| formula | space group | method | result |
|---|---|---|---|
| monoclinic Eu2O6S | No. 15 | r²SCAN | site-resolved spin magnetic moment of Eu 5.98 Bohr magnetons; site-resolved spin magnetic moment of O 0.16 Bohr magnetons |
| orthorhombic ZnEuGeS4 | No. 70 | HSE06+D3 | site-resolved spin magnetic moment of Eu 6.91 Bohr magnetons |
| EuF3 | Pnma | PBE+D3 | site-resolved spin magnetic moment of Eu 5.93 Bohr magnetons |
| tetragonal Pd2EuSi2 | No. 139 | r²SCAN+rVV10 | site-resolved spin magnetic moment of Eu 6.70 Bohr magnetons |
| monoclinic EuK2GeSe5 | No. 14 | HSE06+D3 | site-resolved spin magnetic moment of Eu 6.91 Bohr magnetons |
| orthorhombic CdEuGeS4 | No. 40 | r²SCAN+D4 | site-resolved spin magnetic moment of Eu 6.83 Bohr magnetons |
| monoclinic EuKPSe4 | No. 11 | rev-vdW-DF2 | site-resolved spin magnetic moment of Eu 6.74 Bohr magnetons |
| tetragonal ZnEu2Ge2OS6 | No. 113 | r²SCAN0 | site-resolved spin magnetic moment of Eu 6.90 Bohr magnetons |